According to DFT (PBEsol), Mg2GePBr3 (P4/mmm) has an average volume per atom of 23.0 A^3/atom.
At the CHGNet 0.3.0 (machine-learned potential) level, FeCoPt (Imm2, orthorhombic) (uniaxial [010] strain of +1%) (remark: doubtful: it relaxed to a cell whose proportions differ from the given one's by over 8%) shows an average volume per atom of 12.9 A^3/atom.